Computed values

With r2SCAN, we obtain for Ni₇PtSi₈ (P1̄) a bulk modulus of 182 GPa.

Calculations on Ni₅GeTe₂ (I4/mmm) with r²SCAN+rVV10 yield a bulk modulus of 53 GPa.

With r2SCAN, we obtain for La₂FeCoSi₂ (P4̄m2) a bulk modulus of 49 GPa.

Calculations on C20H20Cl2N4PtS4 (P-1) with r²SCAN+rVV10 yield a bulk modulus of 12 GPa.